Computed values

formula, space group, case, theory, remark, WF [eV]
Sc₆Zn₅Sn, -, "(010)-cut slab, ~7 Å thick ({110} of the parent cubic lattice), outermost Sc replaced by Lu", r²SCAN, -, 3.63
SnSeTe, "Pnma, orthorhombic", "(010) surface plane, d_slab = 4.0 Å", WC, -, 5.01
FeCo₂Al₃, "P4/mmm, tetragonal", "(110) surface plane, d_slab = 4.0 Å", GGA-PBEsol, -, 4.68
Pt7Pd2, P-31m, "(0001) surface, 6.8 Å film", r2SCAN+rVV10, -, 5.92
CoNi₂, "P-3m1, trigonal", "(0001) surface plane, d_slab = 18.0 Å", r2SCAN-L, -, 4.80
YAu₄Zn₃, "R-3m, rhombohedral", "(10-10) surface plane, d_slab = 3.8 Å", N12, -, 4.00
ZrCoGe, "P4/nmm, tetragonal", "(001) surface plane, d_slab = 6.4 Å", TM, -, 2.93
SrCuO₂, -, "(100)-cut slab, roughly 9 Å in thickness, outermost Cu sites occupied by Ni", r²SCAN, "doubtful: the cells may be in different spin or electronic states, so their differences needn't come from the stated change", 2.87
TaW₂S₃Se₃, "Cm, monoclinic", "2D sheet, 2-layer slab", DFT-LDA, doubtful, 5.47
Zr₃Ti₃GeSi₂, "P-62m, hexagonal", "(10-10) surface plane, d_slab = 18.2 Å", WC, -, 3.14
NbPd8, -, "(100) film, about 8 Å thick ({110} on the underlying cubic axes)", rMS-RPBEl, -, 4.52
CoPt₄Cu₅, "P-1, triclinic", "(001) surface plane, d_slab = 11.3 Å", r²SCAN, -, 5.04
Sc₄TiN₄, "I4/m, tetragonal", "(100) surface plane, d_slab = 10.4 Å", WC, -, 2.16
Ca₅Mg₄Y, "P4/mmm, tetragonal", "(110) surface plane, d_slab = 8.2 Å", GGA-PBEsol, -, 3.10
ZrTaC₂, "P4/nmm, tetragonal", "(001) surface plane, d_slab = 9.1 Å", r2SCAN+SOC, -, 3.16
Zr₂InN, -, "(11-20)-cut slab, ≈10-Å-thick layer with the outermost In substituted by Al, indices in the ordered crystal's lattice basis", HSE, -, 3.18
NbRh₂Zn, "I4/mmm, tetragonal", "(100) surface plane, d_slab = 8.1 Å", DFT-LDA, -, 4.81
HfPtPb, -, "(110)-cut slab, ~11 Å thick", HSE, -, 4.16
MgHfZn₂, "Fm-3m, cubic", "(110) surface plane, d_slab = 9.1 Å", r2SCAN+SOC, -, 4.40
Ta₆WC₇, "C2/m, monoclinic", "(100) surface plane, d_slab = 9.8 Å", GGA-PBEsol, -, 3.90
rock salt neptunium antimonide, -, "(001) surface plane, d_slab = 12.2 Å", PBEsol+SOC, -, 4.14
Ti3Se4, C2/m, "(010) surface, 5.2 Å film", r²SCAN, -, 4.72
Ti₃Cu₂Al₄, "C2/m, monoclinic", "(001) surface plane, d_slab = 13.5 Å", GGA-PBEsol, -, 4.23
Zr₅Mo, "P4/mmm, tetragonal", "(101) surface plane, d_slab = 9.5 Å", SOGGA, -, 3.37